Within r2SCAN meta-GGA, a neutral Au_Ag center (next to 4 Ag, 6 Au and 2 Sn) in SnAg6Au5 in #71 (36 atoms/cell) is found to have a density of states N(E) averaged over approximately EF ± 0.4 eV of 0.274 states/eV per atom.